BEEF-vdW on rescaled rev-vdW-DF2 geometries predicts that a single Nb-for-Ta substitution 0.8 Å under the terminating Si plane of TaSi<sub>2</sub>(10-12) (remark: the same calculation in rev-vdW-DF2 missed its lab check on pure metals) has a substitutional energy of Nb at the Ta site (μ_Nb and μ_Ta from the pure solids) of -0.29 eV and an E<sub>segr</sub> from a like site at 4.2 Å depth to this site (negative if exothermic) of -0.07 eV.